| Formula | Space group | Case | Method | Calculated electronic band gap [eV] |
|---|---|---|---|---|
| NbTiSr2O6 | P4/mmm | +1.5% uniaxial strain along [100] | DFT-PBE | 0.00 |